DFT results

WC run on Na4Ag4SeSTe2 (I4mm, #107) (remark: doubtful: it includes the strain energy of another functional's geometry) finished: mixing enthalpy with respect to P4mm Na2Ag2SeTe and P4mm Na2Ag2STe = 0.547 meV/atom